Task: estimate the PBEsol ΔSCF on r²SCAN+rVV10 geometries result for an F atom (bonded to 2 Al of the surface) of reacted XeF2 (split into Xe (with no bond to the surface) and 2 × F (on Al)) on amorphous Al2O3 with 7.2 OH per nm² (coverage 0.90 per nm²) (remark: its lab check passed, but had no case like this; one small patch, and a learned potential made the glass; the surface is metastable, as it has a lower form; other products may be lower).
Answer: F 1s XPS binding energy referred to the vacuum level of the surface before adsorption and calibrated to a single measured peak 689.98 eV